Ba3(BO3)As (No. 194) was studied in GW (G₀W₀@r²SCAN), where its computed band gap equals 2.96 eV.

Ti4Ga3 (No. 191) was studied in r2SCAN, where its field gradient Vzz (Ga) equals -6.74 ×10²¹ V/m², its field gradient's asymmetry (Ga) equals 0.69, its quadrupole coupling size (Ga) equals 27.9 MHz and its highest NQR line (Ga) equals 15.0 MHz.

Within r²SCAN shifted to the HSE06 gap, Lu5Tc2O12 (No. 12) is found to have a refractive index at long wavelengths of 2.33, an electronic permittivity of 5.41, a refractive index at 589 nm of 2.04, a birefringence at long wavelengths of 0.310, a birefringence at 589 nm of 0.667 and an onset of direct absorption at 1 per μm of 1.65 eV.

Within r2SCAN, La3BiO4Cl4 (No. 38) is found to have an electrons per atom (filled shells, La 5d) of 1.2, a band centre from the valence band top (filled shells, La 5d) of -2.14 eV, an electrons per atom (filled shells, La 4f) of 0.2, a band centre from the valence band top (filled shells, La 4f) of -1.24 eV, an electrons per atom (filled shells, Bi 6s) of 1.8 and a band centre from the valence band top (filled shells, Bi 6s) of -7.71 eV.

Within r2SCAN, SrMgIr2Ga2 (No. 164) is found to have a shear modulus of 45.2 GPa, a Young's modulus of 116 GPa, a Poisson ratio of 0.28, a density of 8.98 g/cm³, a hydrostatic bulk modulus of 83.9 GPa and a universal anisotropy index of 0.89.

Within r2SCAN, ordered HfGa0.75Al0.25 (No. 25) is found to have a shear modulus of 75.5 GPa, a Young's modulus of 189 GPa, a Poisson ratio of 0.26, a density of 10.6 g/cm³, a hydrostatic bulk modulus of 128 GPa and a universal anisotropy index of 1.2.

Tl2PbPuSe4 (P2/m) was studied in r²SCAN+rVV10, where its net moment equals 0.00 μB per atom.

Mg2HfTiRh4 (P4/mmm) was studied in r2SCAN, where its mean Bader basin volume (Mg) equals 5.0 Å³, its mean Bader basin volume (Hf) equals 12.8 Å³, its mean Bader basin volume (Ti) equals 9.6 Å³ and its mean Bader basin volume (Rh) equals 22.2 Å³.

MgAl2Te4 (No. 121) was studied in r²SCAN+rVV10, where its electron density of states mass equals 0.69 m_e, its effective density of conduction states at 300 K equals 1.4e+19 per cm³, its distance to the next conduction band equals 0.17 eV, its hole mass equals 0.68 m_e, its hole density of states mass equals 3.5 m_e and its effective density of valence states at 300 K equals 1.7e+20 per cm³.

LaNi3PtB (No. 191) was studied in r2SCAN, where its nearest neighbours (Ni–B) equals 2.03 Å, its nearest neighbours (Ni–Pt) equals 2.64 Å, its nearest neighbours (La–Ni) equals 2.94 Å and its nearest neighbours (La–Pt) equals 3.00 Å.

Within r2SCAN, NaAu2 (Fd-3m) is found to have a mean Bader charge (Na) of 0.82 e and a mean Bader charge (Au) of -0.41 e.

CsPbIBr2 (No. 127) was studied in r²SCAN+rVV10, where its energy above hull equals 21 meV/atom, its cohesive energy equals 3.03 eV/atom, its density equals 5.01 g/cm³ and its formation energy with spin-orbit coupling equals -1.317 eV/atom.

Within r2SCAN, Cs2Co3(N3)8 (No. 14) is found to have a largest spin moment within a sphere of 2.44 μB, a mean spin splitting in the top 1 eV of filled states of 0.007 eV, a mean spin splitting in the bottom 1 eV of empty states of 0.003 eV and a best other order less best altermagnet of 0.0 meV per magnetic atom.

Within r2SCAN, BaMgAg2Zn2 (No. 164) is found to have a mean Bader basin volume (Ba) of 30.2 Å³, a mean Bader basin volume (Mg) of 7.0 Å³, a mean Bader basin volume (Ag) of 28.6 Å³ and a mean Bader basin volume (Zn) of 22.5 Å³.

Within r2SCAN, LaAgAl (Imm2) is found to have a reflectance (450 nm) of 55 %, a reflectance (550 nm) of 56 %, a reflectance (633 nm) of 58 % and a reflectance (650 nm) of 58 %.

HgInF6 (No. 2) was studied in HSE06, where its computed band gap equals 1.73 eV.